Simulation summary

crystal, system, functional, remark, "C 1s BE (vs. E_vac of the adsorbate-free surface, one-point calibration to experiment) [eV]"
"Si0.5Ge0.5(100) passivated with OH on the Si end and H on the Ge end of every dimer, switching sides from one dimer to the next in the row", "C atom (in C2H5; bonded to 2 H and C, and to Si of the surface) of reacted ZnEt2 (split into C2H5Zn (on Ge and O) and C2H5 (on Si)), coverage = 0.82/nm2", HSE06 ΔSCF on r2SCAN+rVV10 geometries, "its lab check passed, but had no case like this; one random arrangement of the alloy; other products may be lower", 288.48